Computed values

| Compound | Space group | System | Functional | Remark | Result |
|---|---|---|---|---|---|
| ordered Ga0.875Al0.125As | F-43m | Ta_Al defect, ordered alloy | r2SCAN | - | Q_Bader(Ta), q = +2 1.57 e; Q_Bader(Ta), q = +1 1.45 e; Q_Bader(Ta), q = 0 1.29 e |
| a regular Si-Si bond near the interface of SiO2 on Si0.75Ge0.25(001) strained to Si | - | 1.5 Å into the Si0.75Ge0.25 from interface 1, total charge 0, reaction: Si-Si + H2O → Si-OH + H-Si | r²SCAN + harmonic transition-state theory | one path at one site in one model; a route with other bond changes is lower; HSE06 and r2SCAN have different tops; only H's modes are counted; no tunnelling; not checked against measurements | KIE (kH/kD) of the forward reaction at 125 °C 4.7; KIE (kH/kD) of the forward reaction at 400 °C 2.7; kr,H/kr,D at 125 °C 2.0; kr,H/kr,D at 400 °C 1.7 |
| amorphous gallium-zinc oxide (5:1 Ga:Zn) | - | O atom (bonded to 2 Ga and 1 Zn; to 2 Ga and 2 Zn without the defect; 2.08 Å from the defect) at an O vacancy (charge 0; the missing O was bonded to 3 Ga; nearest metals Ga at 1.5 Å, Ga at 1.6 Å, Ga at 2.2 Å, Ga at 3.1 Å and Zn at 3.5 Å) | LAK on r²SCAN geometries | such values missed their lab check; a learned potential made the glass | NQCC C_Q for ¹⁷O 4.37 MHz |
| α-cristobalite SiO2(101) with 4.9 single silanols per nm² | - | C atom (in C9H21O3Ti; bonded to 3 H and C; one of 6 alike) of the adsorbed product of the step O-SiMe3* + Ti(OiPr)4 → O-Ti(OiPr)3* + SiMe3(OiPr) (earlier: SiMe3(NMe2) binds at O-H and loses NMe2 as HNMe2), coverage 0.61 per nm² | PBEsol ΔSCF on r²SCAN+rVV10 geometries | its lab check passed, but had no case like this; the product may have lower forms | binding energy Eb of the carbon 1s level with respect to the vacuum level of the surface without adsorbates (calibrated to one measured line) 290.22 eV |
| bare (111)-oriented aluminum surface | - | ordered monolayer of the thiol C12H10S (R-SH → RS* + ½ H2, R = biphenyl-4-yl), areal density 3.63 nm⁻², 1-molecule supercell | rev-vdW-DF2 | not checked against measurements; a thicker slab binds a little more weakly | grafting energy per molecule from the vapour onto the ungrafted surface (favourable when negative) -1.85 eV; area-normalised energy of reaction between the uncoated substrate and the vapour (negative when exothermic) -6.7 eV/nm² |
| β-Ga2O3(010), hydroxylated, terminal OH 5.8 nm⁻², bridging OH 5.8 nm⁻² | - | reaction O-In(NMe2)2* + H2O → O-In(NMe2)(OH)* + HNMe2 (co-reactant's ligand exchange; following O-H* + In(NMe2)3 → O-In(NMe2)2* + HNMe2; the grafted In is bonded to one O and two OH of the surface), 1.37 nm² supercell | r²SCAN+rVV10 | - | change in zero-point energy on adsorption, before reaction 0.15 eV |
| stepped Si(001)-(2×1) with nonrebonded SB steps, H-terminated except at the reaction site | - | reaction Si3H8(g) → SiH(SiH3)2* + H* (dissociative adsorption) at two neighbouring atoms of a step's edge (bare Si and bare Si), 4.73 nm² supercell | r²SCAN+rVV10 | its electronic state is in doubt | R(Si-Si) in the transition-state geometry, new bond 4.92 Å; transition-state interatomic distance of the H–Si bond made in the reaction 1.62 Å; d(Si–H) at the TS (bond cleaved) 2.00 Å; lower limit of the transition-state imaginary frequency 379 cm-1 |
| sapphire (Al2O3) | - | Sc_Al defect, net magnetization 0 μB (q = 0), 1 μB (q = -1) | r2SCAN | - | ΔQ (0/-1) 1.10 amu^½ Å; peak atomic displacement for the 0/-1 charge-state pair 0.09 Å |
| bare wurtzite ZnO(10-10) | - | ordered monolayer of the amine C4H11N (R-NH2 → RNH2*, R = butyl), areal density 2.98 nm⁻², 1-molecule supercell | rev-vdW-DF2 | not checked against measurements | grafting energy per molecule from the vapour onto the ungrafted surface (favourable when negative) -1.81 eV; area-normalised energy of reaction between the uncoated substrate and the vapour (negative when exothermic) -5.4 eV/nm² |
| one Ta atom on free-standing pristine monolayer MoS2 in the 1H phase, under 2% biaxial tension | - | adsorption geometry, 81-atom sheet under periodic boundary conditions | HSE06+rVV10 on r²SCAN+rVV10 geometries | - | HOMO energy relative to the vacuum level on the atom's side -5.22 eV; lowest unoccupied eigenvalue aligned to the electrostatic vacuum potential on the atom's side -4.45 eV |
| rock-salt PbSe | Fm-3m | Ta_i defect, atoms exchanged with reservoirs of the pure elements | rev-vdW-DF2 with HSE06 band edges | a lower state may be missing; an unsure finite-size correction; not checked against measurements | defect formation enthalpy with the Fermi energy at midgap 1.83 eV; most stable charge state with the Fermi level at midgap 5 e |
| InAlP2 (P-4m2) with 6.25% of the P sites occupied by O (1.4×10²¹ cm⁻³) | - | non-SOC calculation, ordered alloy host at its undoped r2SCAN lattice constants, periodic neutral impurity array | TASK on r²SCAN geometries | not checked against measurements | net magnetic moment per dopant 1 Bohr magnetons; local magnetic moment of O 0.06 Bohr magnetons; moment carried by the atoms neighbouring oxygen 0.19 Bohr magnetons |
| amorphous indium-gallium oxide (3:1 In:Ga) | - | O atom (bonded to 2 In and 2 Ga at 1.99 to 2.14 Å), non-defective cell, melt-quench realization 8 | r2SCAN | such values missed their lab check; a learned potential made the glass | NQCC C_Q for ¹⁷O -0.89 MHz; ηQ 0.46 |
| ligand redistribution SiF2(CH3)2(g) + Al(CH3)3(g) → SiF(CH3)3(g) + Al(CH3)2F(g) | - | - | ωB97X-D3(BJ) | - | ΔS of reaction at 1 bar and 298 K 1.5 J/(mol K); ΔZPVE from reactants to products 3.1 kJ mol⁻¹ |
| amorphous indium-zinc oxide (1:5 In:Zn) | - | Zn atom (bonded to 4 O; 2.54 Å from the defect) at interstitial H (charge +1; as a hydroxyl; nearest metals Zn at 2.4 Å, Zn at 2.5 Å, Zn at 2.5 Å, Zn at 2.6 Å and In at 2.7 Å) | r2SCAN | such values missed their lab check; a learned potential made the glass | ⁶⁷Zn NMR quadrupolar coupling parameter C_Q 14.7 MHz; ηQ 0.79 |
| gaseous InMe2(nBu) | - | name: butyldimethylindium | binary-encounter-Bethe (BEB) theory on Hartree-Fock orbitals with an ωB97M-V threshold | this method missed its lab check | maximum total electron-impact ionization cross section 21.0 Å² |
| bond scission in AlH(CH3)2* to give AlH(CH3)* and CH3* on Al-terminated Al3Ti(110) with a pre-existing Cl adlayer of 10.0 atoms per nm² | - | supercell area of 1.4 nm² | r²SCAN+rVV10//rev-vdW-DF2 | the same calculation in rev-vdW-DF2 missed its lab check on clean surfaces' barriers; the layer has a lower arrangement that the search missed; the surface itself rearranges; may include a further rebuilding of the surface; only an estimate, as no saddle converged; it binds differently on the clean surface; the clean surface's value is doubtful; the top lies below the separated reactants or products | change in apparent activation energy relative to the clean surface, both measured from the gas phase 1.35 eV |
| Si on Ga's site with added H near the interface of Al2O3 on cation-terminated In0.5Ga0.5As(001) | - | 3.7 Å into the In0.5Ga0.5As from interface 1, its upper cation-terminated (001) face against Al2O3 | HSE06 | one site in one model; not checked against measurements | binding energy with respect to atomic H (positive = exothermic binding), q = +1 → +1 0.91 eV; hydrogen binding energy referenced to the isolated atom in the n-type limit (Fermi energy at the CBM of In0.5Ga0.5As, positive if favorable) 1.53 eV |
| interstitial O near the GeO2/Ge(001) interface | - | 7.6 Å into the Ge from interface 1, bonded to 2 Ge at charge 0 | HSE06 | one site in one model | spin-only total magnetic moment of the supercell, charge state 0 0.00 Bohr magnetons; shortest bond distance from the O atom, to a neighbouring Ge, charge state 0 1.763 Å; partial charge of the oxygen atom from intrinsic atomic orbitals, charge state 0 -0.83 e |
| CH2OH* → CHOH* + H* on η2-CuAl(001) (Al/Cu-terminated, axis convention b < c < a) | - | - | RPBE//rev-vdW-DF2 | not checked against measurements | ΔE_rxn (species adsorbed separately) 0.92 eV |
| alpha-quartz GeO2 | - | F_O–V_O, q = -1 | r2SCAN | the vacancy's electrons may be shared out unevenly | mean QTAIM charge q(Ge) of 2 atoms 2.1 Å from the centre of the defect 2.04 e; mean QTAIM charge q(O) of 2 atoms 2.6 Å from the centre of the defect -1.25 e; mean QTAIM charge q(O) of 2 atoms 2.8 Å from the centre of the defect -1.26 e; mean QTAIM charge q(Ge) of 2 atoms 2.8 Å from the centre of the defect 1.85 e; mean QTAIM charge q(O) of 2 atoms 3.1 Å from the centre of the defect -1.26 e; mean QTAIM charge q(O) of 2 atoms 3.9 Å from the centre of the defect -1.27 e |
| bare, unpassivated NiSi(010) (space group No. 62, Pnma setting, b shortest) | - | surface Ni atom (bonded to 5 Si, and to Ta of the adsorbate; 0.2 Å below the adsorbate-free surface's top heavy atom) beside intact adsorbed TaF5, θ = 0.89 nm⁻² | r²SCAN ΔSCF on r²SCAN+rVV10 geometries | its lab check passed, but had no case like this; the thin slab distorts; the surface is metastable, as it has a lower form; partly dissociated, with a bond stretched by over 18%; at best metastable, as a reacted form is lower | Ni 2p3/2 binding energy shift relative to the substrate peak 0.18 eV; initial-state Ni 2p3/2 chemical shift referenced to the substrate signal 0.14 eV; Ni 2p3/2 final-state shift vs. the substrate line 0.04 eV |
| gaseous SeH(hmds)⁻ | - | doublet, anion of: (bis(trimethylsilyl)amido)hydridoselenium | ωB97X-D3(BJ) | - | Hirshfeld partial charge on selenium -0.24 e; Hirshfeld charge on the terminal H atom bonded to the central Se 0.01 e; Hirshfeld charge on the hexamethyldisilazide ligand -0.77 e; Hirshfeld Nα − Nβ for the Se atom 0.58; Hirshfeld ρs of the terminal H at the central Se 0.01; Hirshfeld spin population on the bis(trimethylsilyl)amido ligand 0.41 |
| (110) face of hydroxylated rutile SnO2 (terminal OH: 4.7 nm⁻², bridging OH: 4.7 nm⁻²) with 7.0 OH nm⁻² replaced by Br | - | removal of one surface atom as SnBr4(g), 1.29 nm² supercell | RPBE//r²SCAN+rVV10 | not checked against measurements; an upper bound; sensitive to the slab's thickness | removal energy at the easiest site found, with any ligands taken from the surface 0.44 eV |